First-principles data

At the r²SCAN+rVV10 level, Pb₂CdS₃ (Pnma) shows a total magnetic moment per atom of 0.00 μB per atom. At the r²SCAN+rVV10 level, Sc₂NCl₂ (P3̄m1) shows a sliding energy barrier of 0.95 meV/Å² and a sliding energy barrier (higher value if there are two interlayer gaps) of 0.95 meV/Å². At the r2SCAN level, the (001) facet of ZrIn₂ (I4₁/amd) shows a work function of 3.86 eV. According to r²SCAN+rVV10, Li3Mo6Te8 (P1) (no spin) has a volumetric mass density of 6.80 g/cc, a crystal binding energy relative to isolated atoms of 4.08 eV atom⁻¹ and a density of states at the Fermi level of 0.341 per eV per atom. At the r²SCAN+rVV10 level, PtSbAs (Pca2₁) shows a shear modulus G of 84 GPa and an E of 210 GPa. According to PBE0, Ba₂TaVO₆ (I4/mmm) has a maximum local magnetic moment of 1.52 Bohr magnetons, a saturation magnetization of 0.00 T and a ferromagnetic stabilization energy relative to the lowest competing magnetic order of -21 meV per magnetic atom. In experiments on AlF3 (R-3c), the band gap is 11.0 eV (approximate value). At the HSE06 level, AlF₃ (Fd3̄m) shows a calculated direct band gap of 10.77 eV. According to r2SCAN, Sc₂Ti₅O₁₃ (Cmcm) has an enthalpy of formation of -3.44 eV atom⁻¹. At the r2SCAN level, the (041) facet of HoSnGe (Cmcm) shows a work function of 4.36 eV. At the r2SCAN level, the (101̄0) facet of Re₂C (P6₃/mmc) shows a work function of 5.06 eV. At the r2SCAN level, NiRuP (F-43m) shows a total magnetic moment per atom of 0.00 μB per atom. According to HSE06, CuMgAlS₃ (C222₁) has a calculated direct band gap of 2.69 eV, a volumetric mass density of 2.92 g/cc and an energy above the convex hull of competing phases of 56 meV atom⁻¹. At the r2SCAN level, the (100) facet of SrMnSiO₅ (C2/c) shows an IP of 6.41 eV. At the PBEsol level, IrPt₂Cu₂ (P2₁/m) shows an atomic volume of 13.6 Å³ per atom. According to PBEsol, ZrSiSe (P4/nmm) has a total magnetic moment per atom of 0.00 μB per atom. According to r²SCAN+rVV10, the (001) facet of Li₂CaSiO₄ (I4̄2m) has a depth of the valence band maximum below the vacuum level in semilocal DFT of 5.12 eV and an electron affinity χ from a semilocal functional of -1.09 eV. At the r2SCAN level, a neutral Fe vacancy defect in MnFeSi (Pnma) shows a vacancy-induced change in total magnetic moment of -2.28 Bohr magnetons. At the PBEsol level, LiCuZn₄ (Amm2) shows a volumetric mass density of 7.06 g/cc, an energy above the convex hull of competing phases of 25 meV atom⁻¹ and a density of states at the Fermi level of 0.26 per eV per atom. According to r2SCAN, Ce₂ThCmO₈ (P4/mmm) has an atomic volume of 13.7 Å³ per atom. At the r²SCAN+rVV10 level, CuBe₂AlTe₄ (I4̄2m) shows a total magnetic moment per atom of 0.00 μB per atom. According to r²SCAN with the RPA's correction, a neutral Pt vacancy defect in L12 LuPt₃ has a Pt vacancy formation energy with RPA correction of 1.98 eV. According to r2SCAN, α-Sr₃(PO₄)₂ (R3̄m) has a calculated band-gap energy of 6.45 eV. According to r2SCAN, NiIr₃Si₄ (P2₁/m) has a bulk modulus of 212 GPa. According to r2SCAN, Hf5Au2Zn (P4/nmm) has a volumetric mass density of 14.26 g/cc, an energy above the convex hull of competing phases of 35 meV atom⁻¹, a crystal binding energy relative to isolated atoms of 5.43 eV atom⁻¹ and a density of states at the Fermi level of 0.39 per eV per atom.